Calculated properties

Compound  System  Method  Remark  O 1s binding energy shift without final-state effects, relative to the O average in the defect-free film [eV]  Defect-induced initial-state shift in the O 1s binding energy of the same atom [eV]
amorphous In-Ga-Zn oxide (In:Ga:Zn = 4:2:3)  O atom (neighbours Ga at 1.94 Å (which has 4 O), In at 2.14 Å (5 O), In at 2.16 Å (6 O), In at 2.25 Å (6 O); 3.78 Å from the defect) at interstitial H (charge -1; as H on metal; nearest metals In at 1.9 Å, Ga at 2.0 Å, Ga at 2.1 Å, Ga at 2.8 Å and Zn at 3.4 Å)  r2SCAN meta-GGA  not checked against measurements; a learned potential made the glass; usually not the lowest form at this charge; without the cell's charged background, about 0.2 eV higher per unit of positive charge; with the core hole its sign may differ  -0.38  -0.36